Simulation summary

r2SCAN meta-GGA gives NaLiCuPS₄ (space group I4̄) (under biaxial strain of +1.6% in the (001) plane) a mean atomic volume of 19.6 A^3/atom. DFT (PBEsol) predicts that CdZn3S2Te2 (space group R3m) has a G_Hill of 21.69 GPa, an E_Hill of 57.53 GPa, an elastic stiffness constant C11 of 84.92 GPa, an elastic stiffness constant C12 of 37.55 GPa, an elastic stiffness constant C13 of 35.98 GPa and an elastic stiffness constant C33 of 111.2 GPa. rMS-RPBEl gives intermetallic AuPt₃ (space group Pmmm) (at the lattice parameters of RhPt₃) a N(E) within ~0.2 eV of EF of 1.277 states/eV per atom and a mean Fermi speed of 3.517 10⁵ m/s. MS-PBEl predicts that Hf3ZrNb2N6 (space group P-6m2) has an E_f of -1.43 eV atom⁻¹. GW (G0W0 from HSE06) gives the aluminum selenide Al₂Se₅ (space group I4/m) a theoretical smallest direct gap of 2.985 eV. PET-OMAD-S (machine-learned potential) gives GaAlB₂N₄ (space group Amm2) (remark: without LO-TO splitting) a highest Γ-point phonon frequency of 925 cm⁻¹. HSE06 hybrid DFT predicts that intermetallic Pd₅Cd (space group Cmmm) has a theoretical E_gap of 0.00 eV. HSE06 hybrid DFT gives Ba₄N₂FI (space group R3̄m) a theoretical E_gap of 1.95 eV.